DFT results

crystal; method; remark; E_TS − E_IS, with the reactants adsorbed separately as the initial state [eV]
conversion of adsorbed Mo(CH2CHCHCH2)2 and adsorbed oxygen into adsorbed Mo(CH2CHCHCH2) and adsorbed CH2CHCH(CH2)O on Mo(110); r2SCAN+rVV10//rev-vdW-DF2; "the same calculation in rev-vdW-DF2 missed its lab check; a lower path, on which other bonds change too, may exist; the barrier may be too low, as DFT didn't follow the whole path; the barrier may be far too high, as the path may not begin at the reactant's lowest pose"; 3.12
cyclo[C(CH2CH)CH(O)CHCHCHCH]* + O* → cyclo[C(CHCH)CH(O)CHCHCHCH]* + OH* on Ru(10-11); optB88-vdW//rev-vdW-DF2; the same calculation in rev-vdW-DF2 missed its lab check; 1.41